Calculated properties

Task: estimate the r²SCAN+rVV10 result for Cs3AgSe2 (space group R-3c).
Answer: conduction-band density-of-states effective mass 0.40 m_e, conduction band effective density of states N<sub>c</sub> at 300 K 6.3e+18 cm⁻³, gap to the next-higher conduction band 1.03 eV, effective mass of holes 2.8 m_e, m<sub>dh</sub>* 4.0 m_e and effective valence band density of states (300 K) 2e+20 cm⁻³

Task: estimate the r2SCAN result for AuLaAsO (space group P4/nmm).
Answer: imaginary part of the interband dielectric function at 0.5 eV 26, imaginary part of the interband dielectric function at 0.75 eV 21, imaginary part of the interband dielectric function at 1 eV 4.6, imaginary part of the interband dielectric function at 1.25 eV 1.8, imaginary part of the interband dielectric function at 1.5 eV 1.4 and imaginary part of the interband dielectric function at 2 eV 0.62

Task: estimate the r2SCAN result for Al<sub>6</sub>Ta<sub>10</sub>B (space group P-31m).
Answer: ρλ along the worst axis 30.9 ×10⁻¹⁶ Ω m²

Task: estimate the r2SCAN result for Rh<sub>2</sub>La<sub>8</sub>C (space group C2/m).
Answer: intraband plasma frequency 1.91 eV, root-mean-square Fermi velocity 2.20 ×10⁵ m/s, product of resistivity and mean free path 32.0 ×10⁻¹⁶ Ω m², smallest intraband plasma frequency 1.51 eV, maximum Drude plasma frequency 2.31 eV and ρλ product along the best axis 23.2 ×10⁻¹⁶ Ω m²

Q: What does r²SCAN+rVV10 give for Cs2TiSb2 (space group Ibam)?
A: The V<sub>zz</sub> at the Cs nucleus is -3.88 ×10²¹ V/m², the η of the EFG at Cs is 0.54, the Cs quadrupolar coupling magnitude is 0.322 MHz, the maximum cesium nuclear quadrupole resonance (NQR) frequency is 0.067 MHz, the V<sub>zz</sub> at the Ti nucleus is -3.23 ×10²¹ V/m² and the η of the EFG at Ti is 0.23.

Task: estimate the r2SCAN result for Ga<sub>8</sub>Ag<sub>3</sub> (space group Pm-3m).
Answer: volume-normalized absorption cross section of a small nanosphere in water (400–700 nm) 8.3 μm²/μm³ and volume-normalized absorption cross section of a small nanosphere in water (700–1350 nm) 1.7 μm²/μm³

Task: estimate the r2SCAN result for Rb2K2OsO4 (space group C2/m).
Answer: θ<sub>CW</sub> -2.7 K

Q: What does r2SCAN give for HfTiNi4 (space group F-43m)?
A: The λ<sub>dip</sub> (reflectance) is 420 nm and the minimum reflectance of the dip is 52 %.